DFT results

[B3LYP-D4/C-PCM] aqueous-phase TS1 for cleavage of the Hf-O bond of the HfO₂ cluster model HfF₃-OHf(OH)₃ by H₂O₂, with the O-O bond of H₂O₂ conserved, 3 further explicit waters, etchant at 1 mol/L, a path on which the metal first binds the new group; at this point: Hf-O forms: Hf-O distance (bond to the leaving group) = 2.148 Å, magnitude of the imaginary frequency = 73 cm-1, Hf-O distance (forming bond) = 3.538 Å, angle between the forming bond and the bond to the leaving group = 77 degrees
[ωB97X-D3(BJ)] protolytic elimination of CH₃OH from Hf(CH₃O)₃(NH₂) + NH₃ to form Hf(CH₃O)₂(NH₂)₂ in the gas phase: Hf-O distance (reacting bond in the first reactant) = 1.94 Å, Hf-O Mayer bond order (reacting bond in the first reactant) = 0.99, Hirshfeld charge on the Hf in the first reactant = 0.85 e, H-N distance (reacting bond in the second reactant) = 1.01 Å, H-N Mayer bond order (reacting bond in the second reactant) = 1.00